monoclinic Ca3P14 in P2_1/c, #14, temperature: 300, phases: crystal; r²SCAN; DFT-MD volume of the crystalline solid at 300 K 23.15 Å3/atom
phenakite-type dilithium molybdate; r2SCAN+U; computed minimum direct energy gap 4.90 eV
orthorhombic Al4FeTh in Cmcm, #63; r²SCAN; highest magnetic moment on any atom 1.78 μB; magnetization 0.00 T; modulus of the electron spin polarization P(EF) 0.00 %; energy of the lowest non-ferromagnetic order relative to the ferromagnetic state -43 meV per magnetic atom
wurtzite aluminum nitride; the RPA on a second structure type (on r2SCAN's orbitals); relative energy of the rocksalt phase in the random-phase approximation 149 meV/atom
In3GaO6 in R-3; G0W0 with the Bethe-Salpeter equation (from r2SCAN) (remark: estimated for the indirect exciton, with the direct one at 3.29 eV); computed optical energy gap from BSE on top of G0W0 3.17 eV
trigonal Ge3SSe2 in P3m1, #156; r2SCAN+rVV10; computed VBM–CBM gap 0.49 eV
LiCuS2 in Cccm; r²SCAN; mean atomic volume 16.0 Å3/atom
monoclinic Ag2Ga2S3Se in C2, #5; a photovoltaic cell's simulation (drift-diffusion, with HSE06's gap and AMSET on r2SCAN's bands); power conversion efficiency under 405 nm laser illumination 44.4 %; J–V curve fill factor at a laser wavelength of 405 nm 87 %; Isc per watt of incident laser power at 405 nm 326 mA/W; Voc under 405 nm laser irradiation 1.57 V
Y2MoO6 in I-42m; r²SCAN; density ρ 4.80 g/cm³; energy above the convex hull of competing phases 75 meV/atom; cohesive energy 6.57 eV per atom
PbSb2O6-type CaSb2O6 in P-31m; G0W0 with spin-orbit coupling; computed VBM–CBM gap 5.60 eV [experiment: band gap 3.6 eV (layered structure)]
orthorhombic Al3FeTc2 in Pmmm, #47; the RPA on formation and cohesion (on r2SCAN's orbitals); energy of formation from the elements within the RPA -0.24 eV per atom; E_coh (RPA) 4.87 eV per atom
NiV9O15 in P-1; r2SCAN+U; shear modulus 89 GPa; Young's modulus 236 GPa